Computed values

| formula | symmetry | case | functional | remark | result |
|---|---|---|---|---|---|
| tetragonal Hf$_{0.75}$Zr$_{0.25}$O$_2$ (P42/nmc) whose O sites are 3.12% vacant, uncompensated | - | fully relaxed, single Hf$_{24}$Zr$_8$O$_{62}$ SQS | DFT (LDA) | the same calculation in r2SCAN+rVV10 missed its lab check | ΔE relative to the polar Pca2_1 phase 46.6 meV per formula unit |
| scandium trialuminide | Pm$\bar{3}$m | vacancy-mediated gallium diffusion, Al-site substitutional–vacancy pair, vacancy also on the Al site | DFT-r2SCAN | - | Bader charge on Ga in the most stable configuration -1.05 e; magnetic moment of Ga in the lowest-energy state 0.0 μ_B; relaxation volume in the lowest-energy state -1.8 Å³; minimum Ga-Al distance in the ground state 2.85 Å; minimum Ga-Sc distance in the ground state 2.85 Å |
| In-Ga-Zn oxide (amorphous, 5:1:3 metal atomic ratio) | - | O atom (neighbours Ga at 1.95 Å (which has 4 O), In at 2.10 Å (6 O), In at 2.12 Å (6 O); 3.27 Å from the defect) at an O vacancy (charge 0; the missing O was bonded to 1 Ga and 2 Zn; nearest metals Ga at 1.6 Å, Zn at 1.7 Å, Zn at 1.7 Å, Zn at 3.0 Å and Zn at 3.2 Å) | DFT-r2SCAN | such values missed their lab check; a learned potential made the glass; the sign means little, as η is near 1 | ¹⁷O C_Q -4.35 MHz; EFG asymmetry parameter η 0.87 |
| bulk bcc Fe | - | mechanically free | r²SCAN+rVV10 | not checked against measurements | lattice constant a 2.857 Å |
| AlN in the NaCl (B1) structure containing 16.7% magnesium and 8.33% tantalum on the metal sites | - | fully relaxed, single Al$_{36}$Mg$_8$Ta$_4$N$_{48}$ SQS | r²SCAN+rVV10 | not checked against measurements | cell parameter a 4.127 Å |
| reaction HCl + SiF(NH$_2$)$_2$(NHSiH$_3$) → SiH$_3$(NH$_2$) + SiFCl(NH$_2$)$_2$ in aqueous solution | - | 1 M in pure H2O, no dissociation, no explicit solvent waters | PBE0-D3(BJ)/SMD//B3LYP-D4 | checked against only a few measurements | Gibbs free energy change for the reaction at 25 °C -34.9 kJ/mol |
| isolated Cr⁰–Rb⁰ atom pair | - | lowest-energy state found, with respect to the isolated atoms | scalar-relativistic MP2 | not checked against measurements | interaction energy ΔE$_{int}$ at 1.5 Å 16.44 eV; interaction energy ΔE$_{int}$ at 1.6 Å 11.45 eV; interaction energy ΔE$_{int}$ at 1.8 Å 5.697 eV; interaction energy ΔE$_{int}$ at 2 Å 2.926 eV |
| zinc-blende ZnS(110), with one H2S for each top Zn, a third of them split into SH and H | - | Cl atom (in ClMoO2; bonded to Mo) of the adsorbed product of the step S-H* + MoO2Cl2 → S-MoO2Cl* + HCl, adsorption density 0.82 nm⁻² | PBEsol ΔSCF on r²SCAN+rVV10 geometries | not checked against measurements; the surface is metastable, as it has a lower form; the product may have lower forms | Cl 2p3/2 BE shift (reference: Cl attached to Mo in MoO$_2$Cl$_2$ vapor) -2.42 eV |
| N(CH$_3$)$_3$-covered Al-terminated θ-CuAl$_2$(001) | - | supercell area of 1.46 nm² | rev-vdW-DF2 | - | work function at an adsorbate density of 2.7 nm⁻² 2.04 eV; mean net charge per adsorbate from Bader analysis, coverage 2.7 per nm² -0.16 e |
| bare Ru(0001) vs. a-TiO$_2$ (4.1 OH/nm²) | - | initial uptake of tricarbonyl(trimethylenemethane)ruthenium after the inhibitor acetic acid (100 Pa; a full layer wherever it stays), p$_{precursor}$ = 10 Pa | transition-state theory on rev-vdW-DF2//r²SCAN+rVV10 (no better than guessing on published processes) | this method missed its lab check on sticking probabilities; first steps on ideal surfaces, not a film's selectivity; one patch of a glass that a learned potential made; this approach missed its lab check on selectivity; uptake on Ru(0001) is rough; uptake on TiO2 may be too high | log10 of the Ru(0001)/TiO$_2$ uptake rate ratio at 150 °C -9.5; log10 of the Ru(0001)/TiO$_2$ uptake rate ratio at 250 °C -7.8; log10 of the Ru(0001)/TiO$_2$ uptake rate ratio at 350 °C -6.6 |
| gas-phase dissociative ionization e⁻ + Fe(CO)4(SMe2) → Fe(CO)4⁺ + Me2S + 2 e⁻ | - | - | r²SCAN-D4//ωB97X-D3(BJ) | not checked against measurements; the double hybrid and the other functionals disagree; a ground state's spin is unsure | thermodynamic threshold energy at 0 K 9.17 eV |
| adsorbed MoOI on Mo(321) | - | - | RPBE//rev-vdW-DF2 | the same calculation in rev-vdW-DF2 missed its lab check | E$_{ads}$ (negative if bound) -5.96 eV; ΔE$_f$ [Mo(s), HI(g), H$_2$O(g), H$_2$(g) reference] -3.26 eV |